DFT results

* ordered In0.5Ga0.5As (space group Cm): SCAN (remark: doubtful: it includes the strain energy of another functional's geometry) ΔHf -0.33 eV/atom
* ZrSiC2 (space group P63mc): PBE (remark: doubtful: it includes the strain energy of another functional's geometry) ΔHf -0.03 eV/atom
* HfZrTi2Si4 (space group Pm): PBE ΔHf -0.82 eV/atom
* Co5ZnO8 (space group F-43m): PBE+U ΔHf -1.46 eV/atom
* ordered Sn0.625Si0.375 (space group P-43m): PET-OMat-S (machine-learned potential) ΔHf 0.15 eV/atom
* Zr5TiN6 (space group P-3m1): SevenNet-l3i5 (machine-learned potential) ΔHf -1.70 eV/atom
* Al3NPAs (space group P3m1): PBEsol ΔHf -0.49 eV/atom
* ordered Si0.5Ge0.5 (space group P6_3/mmc): r²SCAN (remark: doubtful: it includes the strain energy of another functional's geometry) ΔHf 0.47 eV/atom
* B2 MgAu: PBE ΔHf -0.62 eV/atom
* Sr2HfTiO6 (space group Pmm2): SevenNet-0 (machine-learned potential) ΔHf -3.28 eV/atom
* CaPbHf2O6 (space group P4/mmm): TPSS (remark: doubtful: it includes the strain energy of another functional's geometry) ΔHf -2.96 eV/atom
* AgNbO3 (space group R3c): PBEsol ΔHf -1.93 eV/atom
* Dy4FeBi2 (space group I-42d): PBE ΔHf -0.37 eV/atom
* CuGaS2 (space group P-6m2): PBE+D3(BJ) ΔHf -0.32 eV/atom
* ordered GaSe0.75S0.25 (space group Cm): PBEsol+D3 (remark: doubtful: it includes the strain energy of another functional's geometry) ΔHf -0.60 eV/atom
* GaAlNP (space group P3m1): SevenNet-0 (machine-learned potential) ΔHf -0.47 eV/atom
* Co2NiCu (space group P-6m2): LDA (remark: doubtful: it includes the strain energy of another functional's geometry) ΔHf 0.13 eV/atom
* ordered Sc0.5In0.5N (space group R-3m): SevenNet-0 (machine-learned potential) ΔHf -0.84 eV/atom
* Rb2V4O7 (space group P-31m): PBE+U ΔHf -2.29 eV/atom
* Mo3Sn (space group P6_3/mmc): PBEsol ΔHf 0.14 eV/atom
* Ba3AlPO7 (space group P6_3mc): SevenNet-0 (machine-learned potential) ΔHf -2.83 eV/atom
* ErRePt4 (space group F-43m): PBEsol ΔHf -0.13 eV/atom
* SnBi2Te4 (space group R-3m): r²SCAN+rVV10 (remark: doubtful: it includes the strain energy of another functional's geometry) ΔHf -0.27 eV/atom [experimental value: formation enthalpy -170.5 kJ/mol (298 K, EMF)]
* Nb3Mo3PtAl (space group Pmm2): PET-MAD-S 1.6 (machine-learned potential) ΔHf -0.31 eV/atom